compound; symmetry; system; theory; remark; result
α-cristobalite SiO2(101) with 4.9 Q³ silanols/nm²; -; "O atom (in C6H19BHfN3O2; bonded to H and B; accepting an H bond from O) of the adsorbed product of the step B-O-H* + Hf(NMe2)4 → B-O-Hf(NMe2)3* + HNMe2 (earlier: BCl3 binds at O-H and loses Cl as HCl, then H2O replaces the grafted group's Cl with OH, releasing HCl (twice)), coverage = 0.61/nm2"; HSE06 ΔSCF on r2SCAN+rVV10 geometries; "not checked against measurements; the product may have lower forms"; shift in O 1s core ionisation energy relative to oxygen attached to 2 H in H2O gas -1.06 eV
structural model 2 of SiO2 on (001)-oriented Si; -; "O atom (bonded to 2 Si at 1.61 to 1.62 Å with an angle of 136°; 2.1 Å from the defect's centre; 0.3 Å into the Si from the interface) at a regular Si-Si bond with added Cl (charge +1; 1.5 Å into the Si from the interface) in a stack"; HSE06 ΔSCF; "atoms' shifts narrowly missed their lab check; one small model of the interface; the named bond stays whole, and another breaks"; XPS binding-energy shift of O 1s from the same atom's defect-free value 0.65 eV
HfO2/SiO2 (IL)/Si(001); -; "O atom (bonded to 2 Si at 1.64 to 1.66 Å with an angle of 140°; 5.8 Å from the defect's centre; 1.0 Å into the amorphous SiO2 from the Si/SiO2 interface at the channel's upper face) at interstitial H (charge +1; 0.9 Å into the Si from the Si/SiO2 interface at the channel's upper face) in a stack"; PBEsol ΔSCF on HSE06 geometries; "atoms' shifts narrowly missed their lab check; one small model of the interface"; "O 1s XPS chemical shift from the mean line inside the amorphous SiO2 on the top face of the channel in the defect-free stack -0.52 eV; initial-state part of the O 1s shift (relative to the mean line inside the amorphous SiO2 on the channel's upper face without the defect) 0.31 eV; final-state (screening) part of the O 1s shift (relative to the mean line inside the amorphous SiO2 on the channel's upper face without the defect) -0.83 eV"
low-density amorphous InGaZnO4 (4.75 g/cm³); -; "O atom (of a hydroxyl; neighbours Zn at 2.11 Å (which has 3 O), In at 2.16 Å (5 O), Ga at 2.28 Å (5 O); H at 0.965 Å; 0.97 Å from the defect) at interstitial H (charge -1; as a hydroxyl; nearest metals Zn at 2.6 Å, In at 2.7 Å, Ga at 2.7 Å, Zn at 2.8 Å and Ga at 2.9 Å)"; HSE06 ΔSCF on r2SCAN geometries; "a learned potential made the glass; metals trap two of the electrons, and in HSE06 such forms are almost never as stable as charge +1; includes a lasting rearrangement of the glass; without the cell's charged background, about 0.2 eV higher per unit of positive charge"; O 1s core-level shift (CLS) from the mean O binding energy in the pristine film 1.26 eV
bixbyite In2O3; Ia-3; interstitial O next to interstitial O, charge 0, atom: O with 1 O at 1.49 Å and 3 In at 2.13 to 2.22 Å, bonded to the defect's own O; HSE06 ΔSCF on r2SCAN geometries; such values missed their lab check; O 1s BE shift vs. pristine crystal 2.23 eV
amorphous multicomponent oxide with In, Ga and Zn cations in a mole ratio of 3:1:2; -; O atom (neighbours Zn at 1.97 Å (which has 4 O), Zn at 1.99 Å (5 O), Zn at 2.00 Å (4 O), Ga at 2.04 Å (5 O)), defect-free quenched configuration #2; r2SCAN ΔSCF; "not checked against measurements; a learned potential made the glass"; O 1s core-level shift (CLS) from the mean O binding energy in the pristine film -0.60 eV
Ge(001) with an overlayer of GeO2; -; "O atom (bonded to 2 Ge at 1.73 to 1.74 Å with an angle of 128°; 4.8 Å into the amorphous GeO2 from the interface) in a stack"; PBEsol ΔSCF on HSE06 geometries; "atoms' shifts narrowly missed their lab check; one small model of the interface"; "O 1s binding energy shift relative to the average inside the amorphous GeO2 0.26 eV; initial-state shift ΔEB of the O 1s level relative to its mean in the interior of the amorphous GeO2 0.13 eV; electronic relaxation contribution to the O 1s BE shift from the average over interior oxygen atoms of the amorphous GeO2 0.13 eV"
Si4O5N2 on Si(001); -; "O atom (bonded to 1 B at 1.37 Å and 1 Si at 1.68 Å with an angle of 150°; bonded to the added B; 0.7 Å into the amorphous Si4O5N2 from the interface) at a Si dangling bond (backed by two N and one O) with B in place of the Si (charge 0; 1.6 Å into the amorphous Si4O5N2 from the interface) in a stack"; HSE06 ΔSCF; "atoms' shifts narrowly missed their lab check; one small model of the interface"; O 1s CLS vs. mean BE inside defect-free a-Si4O5N2 -0.56 eV
TiN(100) (clean surface); -; "O atom (bonded to C; 6.2 Å above the adsorbate-free surface's top heavy atom) of intact adsorbed Mo(CO)6, coverage = 0.86/nm2"; RPBE ΔSCF on r2SCAN+rVV10 geometries; "not checked against measurements; a charge-transfer final state, so the main line may lie higher"; O 1s XPS chemical shift (work function of the adsorbate-free surface added) from O bound to C in gas-phase molybdenum hexacarbonyl -3.82 eV
amorphous multicomponent oxide with In, Ga and Zn cations in a mole ratio of 4:2:3; -; "O atom (of a hydroxyl; neighbours In at 2.26 Å (which has 5 O), In at 2.27 Å (6 O), In at 2.31 Å (4 O); H at 0.997 Å; 1.0 Å from the defect) at an O vacancy holding two H (charge +2; as one H on metal and a hydroxyl; the missing O was bonded to 3 In; nearest metals In at 2.0 Å, In at 2.2 Å, In at 2.2 Å, Ga at 3.0 Å and Zn at 3.1 Å)"; r2SCAN ΔSCF; "a learned potential made the glass; without the cell's charged background, about 0.2 eV higher per unit of positive charge"; O 1s core-level shift (CLS) from the mean O binding energy in the pristine film 1.38 eV
O-covered Mo(110) (0.50 ML, threefold sites, 2×1); -; O atom (bonded to C, and to 2 Mo of the surface) of intact adsorbed CoCp(CO)2, coverage = 0.89/nm2; r2SCAN ΔSCF on r2SCAN+rVV10 geometries; not checked against measurements; "core-level O 1s binding-energy shift (relative to O bonded to C in gaseous CoCp(CO)2, after adding the adsorbate-free surface's work function) -2.46 eV; initial-state part of the O 1s shift (relative to O bonded to C in gaseous CoCp(CO)2, after adding the adsorbate-free surface's work function) 0.67 eV; final-state (screening) part of the O 1s shift (relative to O bonded to C in gaseous CoCp(CO)2, after adding the adsorbate-free surface's work function) -3.13 eV"
a-HfO2/1L-WS2 heterostructure; -; "O atom (bonded to 3 Hf at 2.00 to 2.11 Å; 3.8 Å from the defect's centre; 4.4 Å into the amorphous HfO2 from the interface) at an O dangling bond (backed by three Hf) (charge -1; 2.0 Å into the amorphous HfO2 from the interface) in a stack"; PBEsol ΔSCF on HSE06+D3(BJ) geometries; "atoms' shifts narrowly missed their lab check; one small model of the interface"; "O 1s CLS vs. mean BE inside defect-free a-HfO2 -0.12 eV; oxygen 1s chemical shift excluding final-state screening, referred to the average photoemission line inside the amorphous HfO2 film without the defect -0.15 eV; O 1s CLS, screening part (ref. mean line inside defect-free a-HfO2) 0.03 eV"